{"formula": "wurtzite BeO", "sg": "P63mc", "case": "-3.6% uniaxial strain along [1-100]", "xc": "r2SCAN+rVV10", "hole eff. mass (directional harmonic avg.) [m₀]": 1.078, "strain energy per atom [meV per atom]": 12.22, "axial stress under uniaxial loading (tensile positive) [GPa]": -15.45}
{"formula": "C8H12O4", "sg": "P-1", "case": "at 6 GPa", "xc": "DFT (LDA)", "hole eff. mass (directional harmonic avg.) [m₀]": 1.978}
{"formula": "BaSr2Ca3O6", "sg": "C2", "xc": "DFT-r2SCAN", "hole eff. mass (directional harmonic avg.) [m₀]": 2.466}
{"formula": "LaScAl2O6", "sg": "Imm2", "case": "-0.8% isotropic strain within the (001) plane", "xc": "vdW-DF", "hole eff. mass (directional harmonic avg.) [m₀]": 1.108}